Q: What does MACE-MPA-0 (machine-learned potential) give for NbPtSi (space group Imma) (remark: without LO-TO splitting)?
A: The highest zone-center phonon is 354 cm⁻¹.

Task: estimate the LDA result for Heusler SnCo2Ti (space group Fm-3m) (biaxially strained by -1.5% in the (110) plane).
Answer: magnetic moment 0.3 μB per atom
When unstrained SnCo2Ti (Fm-3m) is measured, the saturation moment per atom is 0.5 μB (low temperature compared to Tc, SQUID magnetometry).

Task: estimate the rev-vdW-DF2 result for TiPtO4 (space group Imm2).
Answer: formation energy -1.9 eV per atom

Q: What does OFR2 give for In2Co (space group Fm-3m)?
A: The formation energy is 0.1 eV per atom.

Q: What does PBEsol give for Pt8Sc2P (space group P4/mmm)?
A: The volume is 15 Å³ per atom.

Task: estimate the MACE-MPA-0+D3(BJ) (machine-learned potential) result for GaLaBi2O6 (space group R3).
Answer: formation energy -2.1 eV per atom

Task: estimate the r2SCAN result for Sn2Ge3STe4 (space group C2/m) (remark: doubtful: the gap is so narrow that the bands may be inverted).
Answer: hole mass (harmonic mean over directions) 0.028 m_e

Task: estimate the MACE-MPA-0 (machine-learned potential) result for Be2SnGeBi4 (space group I-4).
Answer: lowest optical phonon at the zone centre (negative if imaginary) 37.11 cm⁻¹